Computed values

When CoRh2Ir8 intermetallic (space group C2/m) is calculated with r²SCAN, the stiffness coefficient c44 is 243 GPa, the stiffness coefficient c55 is 172 GPa, the stiffness coefficient c66 is 240 GPa, the stiffness coefficient c15 is -31.7 GPa, the stiffness coefficient c25 is -1.1 GPa and the stiffness coefficient c35 is 34.2 GPa.

When the iron scandium tin oxide FeSc2SnO6 (space group P1) is calculated with r2SCAN+U, the stiffness coefficient c45 is -5.6 GPa, the stiffness coefficient c46 is -0.2 GPa and the stiffness coefficient c56 is 5.8 GPa.

We ran r²SCAN on Ba4Mg(CN2)4F2 (space group P21/c) and found that its stiffness coefficient c46 is -4.8 GPa.

We ran r2SCAN+rVV10 on La5Sb2AsN (space group P4/mmm) and found that its stiffness coefficient c11 is 135 GPa, its stiffness coefficient c12 is 39.9 GPa, its stiffness coefficient c13 is 39.2 GPa, its stiffness coefficient c33 is 113 GPa, its stiffness coefficient c44 is 24.8 GPa and its stiffness coefficient c66 is 41.9 GPa.